Simulation summary

SmTe2 in P4/nmm, (111) surface, ending in Sm over Te; r²SCAN+rVV10; outer atoms move out from slab middle (Sm) -0.44 Å
TlTmS2 in R-3m, (0001) surface, ending in half a plane of Tl over S; r²SCAN+rVV10; outer atoms move out from slab middle (Tl) -0.38 Å
MgGa₄O₇ in C2/c, (311̄) surface, terminated by 2 O over Ga₂O; r²SCAN; outer atoms move out from slab middle (O) 0.02 Å
Li2Sn(OH)6 in P21/c, (001) surface, ending in H over O; r²SCAN; outer atoms move out from slab middle (H) 0.06 Å
Ba3Zr2TiO9 in P-3m1, (10-12) surface, ending in half a plane of O over Ba3Zr2TiO3; r²SCAN; outer atoms move out from slab middle (O) -0.35 Å
Ca₂CrHfO₆ in P2₁/c, (101̄) surface, terminated by O over O and O; r²SCAN+U; outer atoms move out from slab middle (O) -0.26 Å
rock-salt barium selenide in Fm3̄m, (210) surface, terminated by a half layer of BaSe over BaSe; r²SCAN+rVV10; outer atoms move out from slab middle (Ba) -0.10 Å; outer atoms move out from slab middle (Se) -0.05 Å
HoPtIn in P6̄2m, (101̄0) surface, terminated by Ho over Pt; r²SCAN; outer atoms move out from slab middle (Ho) -0.26 Å